First-principles data

Compound & Symmetry & Method & Remark & Result \\
\hline
trigonal TaHfSe4 & P3m1, #156 & r2SCAN+rVV10 & - & shear modulus 22 GPa; modulus of elasticity 56 GPa \\
cubic Tc2MoHf & Fm-3m, #225 & DFT (r2SCAN) & - & work of adhesion on sapphire(0001) (r2SCAN) 1.45 J/m^2; γ_int with α-Al₂O₃(0001) (r2SCAN) 3.24 J/m^2; r2SCAN ratio of work of adhesion on sapphire(0001) to work of cohesion 0.26 \\
Fm-3m GeTe(110) on top of P42/nmc HfO2(001), lattice match 2 & - & r2SCAN+rVV10 with HSE06 band edges & - & barrier height for holes going from GeTe to HfO2 4.47 eV; barrier height for electrons going from HfO2 to GeTe -1.55 eV \\
Fm-3m Ir(100) on C2/m Al2O3(100) & - & r2SCAN+rVV10 with HSE06 band edges & this method failed a lab check: a barrier's change between two metals on one substrate & n-type barrier height 3.06 eV; p-type barrier height 3.58 eV \\
Fd-3m SrPd2(100) on I-42m Cu2HgSiTe4(001) & - & r2SCAN+rVV10 & this method failed a lab check: work of separation & W_sep 1.67 J/m^2 \\
F-43m YNiSb(110) on top of P63/mmc MoTe2(0001) & - & r2SCAN+rVV10 with HSE06 band edges & - & barrier height for holes going from YNiSb to MoTe2 0.770 eV; barrier height for electrons going from MoTe2 to YNiSb -0.0380 eV \\
I41/a ZrGeO4(001) on top of Fm-3m BaS(100) & - & r2SCAN+rVV10 with HSE06 band edges & - & barrier height for holes going from ZrGeO4 to BaS -2.49 eV; barrier height for electrons going from BaS to ZrGeO4 0.268 eV \\
La2MgNi16 & R3m & DFT (r2SCAN) & - & shear modulus 69 GPa; modulus of elasticity 180 GPa \\